DFT results

| crystal | space group | functional | result |
|---|---|---|---|
| Ga₂Ca₃Ge | Cmcm | r2SCAN+rVV10, for the best-conducting or the mean polarisation | first plasmon energy Ep (best-conducting or mean polarisation) 12.46 eV |
| BiPoI | P-3m1 | rev-vdW-DF2 | net magnetic moment μ 0.00 μB/atom |